Calculated properties

An isolated sheet of tetragonal Fe2PBr in No. 99 (2-layer slab) was studied in DFT-LDA, where its magnetization M equals 1.25 μ_B/atom.
Within GGA-PBE, the Ga_Si defect (next to 2 Si and 2 Sn) in orthorhombic ordered Si0.5Ge0.25Sn0.25 in No. 25 (-2.4% biaxial strain in the (001) plane ({001} in the parent tetragonal cell), 1/16 doping) is found to have a unit-cell parameter a of 3.997 angstrom, a lattice parameter b of 4.023 angstrom, a lattice constant c of 5.996 angstrom, an avg. dopant–NN distance (4 neighbors) of 2.507 angstrom and a ΔV/V (per-atom volumes) of 0.441 %.
In experiments on TiSi2 (Fddd), the work function is 3.95 eV. a C49 titanium disilicide(001) slab in No. 63 (slab thickness = 3.6 Å) was studied in GGA-PBEsol, where its electron work function equals 4.39 eV.
The B_C defect (next to 5 Al) in monoclinic Al4Hf2C5 in No. 12 (1 out of 15) was studied in GGA-PBEsol, where its DOS near E_F (about ±0.4 eV) equals 0.203 states/eV per atom.